DFT-PBEsol predicts that La3InS6 in R3 has a bulk modulus B_0 of 60 GPa.

DFT (LDA) gives NbAl2 in P2/m, No. 10 an electronic DOS in a window of about ±0.2 eV centered on the Fermi energy of 0.498 states/eV per atom.

MVS gives KNaCdO2 in C2/m, No. 12 a CBM effective mass of 0.35 m_0.

DFT (r2SCAN) predicts that KLuO2 in R-3m, No. 166 (remark: without LO-TO splitting) has a top zone-centre optical mode of 503 cm-1.

DFT (r2SCAN) predicts that AgMgAlTe3 in Cm has a calculated band gap of 1.22 eV.

DFT-PBEsol predicts that Ti5MoSi2 in P-4m2, No. 115 (remark: doubtful) has a phonon resistivity ρ_ph perpendicular to c at T = 300 K of 100.3 micro-ohm cm, a 300 K lattice-scattering resistivity along c of 138.0 micro-ohm cm, an electron-phonon coupling strength λ of 1.073 and an average distance an electron travels between collisions at 300 K of 1.070 nm.

PET-OMat-S+D3(BJ) (machine-learned potential) gives In3AlSb4 in Pm, No. 6 a lowest q = 0 optical phonon frequency ν_opt (minus sign if imaginary) of 26.10 cm-1.

DFT (r2SCAN) predicts that Ca2PtAuP2 in P-6m2 (+3% biaxial strain in the (001) plane) has a lowest q = 0 optical phonon frequency ν_opt (minus sign if imaginary) of 45.70 cm-1.

r²SCAN+D3(BJ) predicts that Hf4InGaO2 in P-6m2 has a heat of formation of -1.40 eV atom⁻¹.

PET-OMat-S (machine-learned potential) gives Ba3Sr3P3I2Cl in Cm, No. 8 a transverse acoustic velocity v_T in polycrystalline form of 1.932 km s⁻¹ and a Debye temperature derived from elastic moduli of 192.1 K.

PET-MAD-S 1.6 (machine-learned potential) gives LaPdZnGe2 in I-4m2, No. 119 (+1% equibiaxial strain in (110)) a lowest q = 0 optical phonon frequency ν_opt (minus sign if imaginary) of 31.12 cm-1.

GW (G₀W₀@HSE06) gives KAg2YCl6 in R-3, No. 148 a calculated direct band gap of 5.988 eV.

DFT (LDA) predicts that TiZn2 in P-62m, No. 189 (remark: doubtful: it includes the strain energy of another functional's geometry) has a heat of formation of -0.20 eV atom⁻¹.

r²SCAN+SOC predicts that IrCuZnSn in I-4m2, No. 119 has a cell volume per atom of 15.0 Å³ per atom.

PET-OMat-S (machine-learned potential) predicts that CrNi4 in I4/m, No. 87 has a G_VRH of 104.1 GPa, a polycrystalline Young's modulus (Hill) of 267.4 GPa, an elastic constant C11 of 323.6 GPa, an elastic constant C12 of 135.3 GPa, an elastic constant C13 of 164.6 GPa and an elastic constant C33 of 282.9 GPa.

DFT-PBEsol predicts that AlHf4N4 in I4/m (on the lattice of ScHf4N4) has a lowest q = 0 optical phonon frequency ν_opt (minus sign if imaginary) of 96.09 cm-1.